{"compound": "AgCa2LiBr6", "space_group": "R3", "method": "r2SCAN+D4", "remark": "doubtful", "direction-averaged hole mass mh (harmonic mean) [m_0]": 3.062}
{"compound": "LiKO", "space_group": "P4/nmm", "method": "GGA-PBEsol", "me* [m_0]": 0.50}
{"compound": "Ag2SrBaTe2F2", "space_group": "P4mm", "method": "r2SCAN-L", "atomic volume [Å^3/atom]": 24.0}
{"compound": "ZrBaP2", "space_group": "R-3m", "method": "r²SCAN", "remark": "without LO-TO splitting", "top zone-centre optical mode [1/cm]": 314}
{"compound": "In2Co2Sr", "space_group": "I4/mmm", "system": "constrained to the SrIr2In2 lattice", "method": "PET-OMat-S (machine-learned potential)", "lowest optical-branch frequency at the BZ center (negative for an imaginary mode) [1/cm]": 76.26}
{"compound": "Ag2Sr2PAs", "space_group": "P-6m2", "system": "external pressure of 4 GPa", "method": "PET-MAD-S 1.6+D3(BJ) (machine-learned potential)", "lowest optical-branch frequency at the BZ center (negative for an imaginary mode) [1/cm]": 59.07}
{"compound": "AlBP2", "space_group": "P3m1", "system": "external pressure of 2.5 GPa", "method": "PBEsol+D3(BJ)", "atomic volume [Å^3/atom]": 15.1}
{"compound": "SeO2", "space_group": "Pmc21", "system": "+3% [010] uniaxial strain, lateral dimensions fixed", "method": "rVV10", "remark": "without LO-TO splitting", "top zone-centre optical mode [1/cm]": 855}
{"compound": "HgPbSrO2ICl", "space_group": "Cm", "method": "MACE-MPA-0 (machine-learned potential)", "G_Hill [GPa]": 8.54, "modulus of elasticity (Hill average) [GPa]": 22.70, "Poisson's ratio (Hill)": 0.329, "longitudinal acoustic velocity (polycrystalline average) [km/s]": 2.323, "polycrystalline transverse sound velocity [km/s]": 1.172, "elastic Debye temperature θD [K]": 131.5}
{"compound": "AlGa3BP5", "space_group": "R3m", "system": "uniaxially strained by -2.25% along [11-20]", "method": "PET-MAD-S 1.6+D3(BJ) (machine-learned potential)", "atomic volume [Å^3/atom]": 18.1}
{"compound": "Ba5N2S2", "space_group": "C2/m", "method": "r²SCAN", "remark": "doubtful: two programs disagree under PBEsol", "unit-cell parameter b [Å]": 5.222, "c lattice constant [Å]": 8.403}
{"compound": "SrS3", "space_group": "Aea2", "method": "SOGGA", "lowest optical-branch frequency at the BZ center (negative for an imaginary mode) [1/cm]": 44.33}
{"compound": "Sn2ZnZr", "space_group": "P4/mmm", "system": "constrained to the ZrZnAl2 lattice", "method": "PET-OMat-S (machine-learned potential)", "remark": "without LO-TO splitting", "top zone-centre optical mode [1/cm]": 268}
{"compound": "HgK2Se2", "space_group": "I4/mmm", "method": "GGA-PBEsol", "lattice parameter a [Å]": 4.703, "c lattice constant [Å]": 16.79, "mass density [g/cm3]": 3.907, "average distance from each atom to its closest neighbor [Å]": 2.775}
{"compound": "Mg2CuAlSe4", "space_group": "I-42m", "method": "TASK", "computed Eg [eV]": 2.88}
{"compound": "NiRu3Mo2", "space_group": "P3m1", "method": "r²SCAN", "formation energy per atom [eV per atom]": 0.13}